Computed values

We ran rVV10 on monoclinic GaYCl4 (#12) and found that its average volume per atom is 29 Å^3/atom. We ran r²SCAN on Co substituting for Bi in Bi2Se3O10 (C2/c) (1 in 4) and found that its calculated energy gap between occupied and unoccupied states is 0.918 eV.